Computed values

fcc Au, under uniaxial strain of +1.6% in the [001] direction, other dimensions fixed by DFT-PBEsol => nearest-neighbor distance averaged over all atoms 2.886 Å, smallest first-neighbour distance of gold 2.886 Å, maximum first-shell Au–neighbour separation r$_{max}$ 2.909 Å
3C-SiC (space group #216), under uniaxial strain of -1.5% in the [001] direction, other dimensions fixed by DFT-PBE => nearest-neighbor distance averaged over all atoms 1.887 Å, smallest first-neighbour distance of carbon 1.887 Å, maximum first-shell C–neighbour separation r$_{max}$ 1.887 Å
NbSe2, sheet, +1.5% uniaxial strain in its plane, at right angles to a shortest lattice vector, other dimensions held by DFT-PBE => nearest-neighbor distance averaged over all atoms 2.618 Å, thickness d from the bottommost to the topmost atom 3.340 Å, smallest first-neighbour distance of selenium 2.618 Å, maximum first-shell Se–neighbour separation r$_{max}$ 2.627 Å
MnFeCo$_{3}$Ni$_{3}$ (space group #115), biaxially strained by +3.6% in the (001) plane, cell otherwise fixed by DFT-PBEsol => nearest-neighbor distance averaged over all atoms 2.481 Å, smallest first-neighbour distance of nickel 2.489 Å, maximum first-shell Ni–neighbour separation r$_{max}$ 2.572 Å
PtPd (space group Pm-3m), on the lattice of CoPd by DFT-PBEsol => nearest-neighbor distance averaged over all atoms 2.558 Å, mean Pt-site bond distance (CN = 8) 2.558 Å
ScGaInAlO6 (space group Cm), +1.6% uniaxial strain along [010], other dimensions held by DFT-PBEsol => nearest-neighbor distance averaged over all atoms 1.873 Å, smallest first-neighbour distance of gallium 1.835 Å, maximum first-shell Ga–neighbour separation r$_{max}$ 1.863 Å
SbBiSeTe$_{2}$, nanosheet by DFT-PBEsol => nearest-neighbor distance averaged over all atoms 2.992 Å, thickness d from the bottommost to the topmost atom 7.114 Å, a 4.205 Å, mean Bi-site bond distance (CN = 6) 3.039 Å
ordered CuBr$_{0.5}$I$_{0.5}$ (space group #26), lattice fixed to that of Cu$_{2}$ClI by DFT-PBE => nearest-neighbor distance averaged over all atoms 2.470 Å, mean Br-site bond distance (CN = 4) 2.449 Å
Li$_{3}$Al$_{2}$Bi$_{2}$ (space group #12), lattice fixed to that of Li$_{3}$Al$_{2}$Sb$_{2}$ by DFT-PBEsol => nearest-neighbor distance averaged over all atoms 2.690 Å, mean Bi-site bond distance (CN = 8) 2.892 Å
CoGe (space group Pm-3m), on the lattice of CoFe by DFT-PBEsol => nearest-neighbor distance averaged over all atoms 2.423 Å, mean Ge-site bond distance (CN = 8) 2.423 Å
CuO, nanosheet, lattice fixed to that of SnO by DFT-PBEsol => nearest-neighbor distance averaged over all atoms 1.910 Å, mean Cu-site bond distance (CN = 4) 1.910 Å
Ga$_{2}$NP (space group #156), biaxially strained by +2% in the (0001) plane, cell otherwise fixed by DFT-PBE => nearest-neighbor distance averaged over all atoms 2.111 Å, smallest first-neighbour distance of gallium 1.987 Å, maximum first-shell Ga–neighbour separation r$_{max}$ 2.400 Å